1. Cd2HgZnSeTe3 (space group Pmm2): HSE06 heat of formation -0.5 eV per atom
2. Cu3Ti (space group Pm-3m, no. 221): MACE-MPA-0 (machine-learned potential) heat of formation 0.1 eV per atom
3. NbFeO3 (space group R-3c, no. 167): LDA (remark: doubtful: it includes the strain energy of another functional's geometry) heat of formation -2.1 eV per atom
4. Zn2HgCdTe4 (space group Pm, no. 6): PBEsol+D3(BJ) (remark: doubtful: it includes the strain energy of another functional's geometry) heat of formation -0.2 eV per atom